DFT results

h-BN (uniaxial strain ∥ [1-100]: -2.4%, transverse dimensions constant) was studied in LDA, where its strain energy per atom equals 14.76 meV atom⁻¹ and its uniaxial stress (tension positive) equals -22.80 GPa.
IrPt3GeSi3 (Pm) was studied in revPBE (remark: doubtful: it includes the strain energy of another functional's geometry), where its formation energy equals -0.58 eV atom⁻¹.
FeAgSbO4 (P4322) was studied in PBE+U, where its highest spin magnetic moment among all atomic sites equals 3.740 μB.
Within PW91, Zr3HfO8 (P-4m2) (-0.8% equibiaxial strain in (001)) is found to have a volume of 11.4 A^3/atom.
Within PET-MAD-S 1.6+D3(BJ) (machine-learned potential), ZrHfCl8 (P-1) (-3.6% equibiaxial strain in (100)) is found to have a volume of 26.4 A^3/atom.
Within vdW-DF-cx, CdZnSe2 (R3m) (+2% biaxial strain in the (0001) plane, other dimensions held) is found to have a lowest optical phonon frequency at Γ (imaginary shown as negative) of 45.02 cm^-1.
SnSi2O6 (C222) (at 12 GPa) was studied in PBE, where its effective mass of electrons equals 0.51 m_0.
Within LDA, NbFeSe4 (P-6m2) (+2.4% equibiaxial strain in (0001)) is found to have a density of states N(E) averaged over approximately EF ± 0.2 eV of 0.768 states/eV per atom, an electron spin polarization in an energy window around EF of -20.67 % and a highest spin magnetic moment among all atomic sites of 1.603 μB.